compound  symmetry  case  functional  remark  result  experiment
CrPt  Pmma  -  r2SCAN meta-GGA  -  mean density of states in a window of roughly ±0.4 eV centred on EF 1.006 states/eV per atom; maximum site-projected spin moment 3.151 μB  CrPt (CuAuI type, P4/mmm): ordered moment = 2.24 μB (for Cr, 300 K, atomically ordered)
Ni2In  Pnma  +1.5% uniaxial strain parallel to [001]  GAM  -  mean density of states in a window of roughly ±0.4 eV centred on EF 0.791 states/eV per atom  -
Pt10AlGaAs2  I4/mmm  on the lattice of Ni10AlGaAs2  DFT (PBEsol)  -  mean density of states in a window of roughly ±0.4 eV centred on EF 0.124 states/eV per atom  -
La2Ga4Si4ON  P4/mmm  -  MS1  -  mean density of states in a window of roughly ±0.4 eV centred on EF 0.425 states/eV per atom  -
Cu4Se3  I41/amd  -  WC  doubtful: the average over energy may be far from the value at the Fermi level itself, and can even change the other way  mean density of states in a window of roughly ±0.4 eV centred on EF 0.390 states/eV per atom  -
NbSn4S6Se4  P3m1  shear strain of +2.4% between the [11-20] and [1-100] directions  DFT-LDA  -  mean density of states in a window of roughly ±0.4 eV centred on EF 0.197 states/eV per atom  -
AgMnTiS4  Imma  (001) plane strained biaxially by +1.5%  r2SCAN meta-GGA  -  mean density of states in a window of roughly ±0.4 eV centred on EF 0.289 states/eV per atom; maximum site-projected spin moment 3.822 μB; E_strain 1.878 meV per atom; average in-plane stress (tensile positive) 0.872 GPa  -
La4BiS7  P-4m2  at 4 GPa  HSE06 hybrid DFT  -  mean density of states in a window of roughly ±0.4 eV centred on EF 0.169 states/eV per atom  -
Pb4Ge7C5  Pm  -  DFT (PBEsol)  -  mean density of states in a window of roughly ±0.4 eV centred on EF 0.283 states/eV per atom  -
Fe5Ni6Ge  Immm  -  DFT (PBEsol)  -  mean density of states in a window of roughly ±0.4 eV centred on EF 0.811 states/eV per atom; spin polarization around the Fermi energy -36.02 %; maximum site-projected spin moment 2.610 μB  -
Rh4Pt6Ni2CuAu3  P1  -  HSE06 hybrid DFT  -  mean density of states in a window of roughly ±0.4 eV centred on EF 0.456 states/eV per atom; spin polarization around the Fermi energy -40.80 %; maximum site-projected spin moment 1.316 μB  -
Ti2MoWAg6Al6  Fmmm  +2.4% uniaxial strain along [010]  WC  -  mean density of states in a window of roughly ±0.4 eV centred on EF 0.694 states/eV per atom  -
hcp Y  -  -  HSE06 hybrid DFT  -  mean density of states in a window of roughly ±0.4 eV centred on EF 1.379 states/eV per atom  -
Al5S6  C2/m  -  DFT (PBEsol)  -  mean density of states in a window of roughly ±0.4 eV centred on EF 0.245 states/eV per atom  -
MnPtS2  R-3m  NSP calculation  mBEEF  -  mean density of states in a window of roughly ±0.4 eV centred on EF 1.199 states/eV per atom  -
KRuO3  Pm-3m  -  DFT (PBEsol)  -  mean density of states in a window of roughly ±0.4 eV centred on EF 0.734 states/eV per atom  -